Al-site Ag in α-aluminium oxide (charge -1, spin 1/2, about C1 symmetry, nucleus: O with 3 Al at 1.77 to 1.89 Å and 1 Ag at 2.10 Å, 2.1 Å from the atom with the most spin) was studied in r2SCAN on HSE06 geometries (remark: in a test radical the isotropic part was over 25% off the all-electron value), where its Fermi contact hyperfine coupling a_iso of ¹⁷O equals -8.24 MHz and its axial component of the ¹⁷O hyperfine tensor, (A∥ − A_iso)/2 equals -5.98 MHz.